Computed values

Calculations on Fe₃Co₄Si [I4/mmm] with PET-OMat-S (machine-learned potential) yield a bulk modulus of 180 GPa.
Calculations on Ga2AlAs3 [Cmc21] with r2SCAN meta-GGA yield a hole mass (harmonic mean over directions) of 0.205 m_e.
With PET-OMat-S (machine-learned potential), we obtain for Ta2MnCuPt12 [I4/mmm] (-0.5% biaxial strain in the (001) plane) an energy relative to the unstrained cell of 0.655 meV/atom and a mean in-plane stress, positive in tension of -1.377 GPa.
With DFT (PBEsol), we obtain for V₅Ga₄ [I4/mmm] ((001) plane strained biaxially by +2.25%, remaining dimensions unchanged) a density of states within about 0.2 eV of the Fermi level of 0.561 states/eV per atom, an energy relative to the unstrained cell of 13.06 meV/atom and a mean in-plane stress, positive in tension of 6.493 GPa.